Al$_{6}$P$_{5}$N [P31m] / PET-OMAD-S (machine-learned potential) / shear modulus (Hill average) 42.62 GPa / Young's modulus (Hill average) 111.1 GPa / elastic constant C11 158.7 GPa / elastic constant C12 71.27 GPa / elastic constant C13 49.88 GPa / elastic constant C33 187.3 GPa
NbAg [Cmmm] / MACE-MPA-0 (machine-learned potential) (remark: doubtful: it relaxed to a cell whose proportions differ from the given one's by over 8%) / shear modulus (Hill average) 36.80 GPa / Young's modulus (Hill average) 101.5 GPa